## Ag_4 on single-layer MoS₂, prior to any reaction with the substrate
r2SCAN+rVV10 results
remark: this method missed its lab check
energy of the heaped or upright form less the flat-lying form: -0.15 eV

## Pd_6 cluster on α-Al₂O₃(0001) hydroxylated with 15.3 bridging OH per nm², prior to any reaction with the substrate
HSE06+D3(BJ)//r2SCAN+rVV10 results
remark: the same calculation in r2SCAN+rVV10 missed its lab check; may include a change of the surface itself; the flat form may be barely stable, or a saddle; the flat form isn't level
energy of the heaped or upright form less the flat-lying form: -1.49 eV

## Ti_4 cluster on α-cristobalite SiO₂(101) with 4.9 single silanols per nm², prior to any reaction with the substrate
HSE06+D3(BJ)//r2SCAN+rVV10 results
remark: the same calculation in r2SCAN+rVV10 missed its lab check; may include a change of the surface itself; rests on an intact structure that is metastable against reacting with the surface; the flat form isn't level
energy of the heaped or upright form less the flat-lying form: -0.23 eV

## 5-atom gold nucleus on the clean TiN(100) surface, prior to any reaction with the substrate
r2SCAN+rVV10 results
remark: this method missed its lab check; a larger cell may hold a lower, longer shape
energy of the heaped or upright form less the flat-lying form: 1.05 eV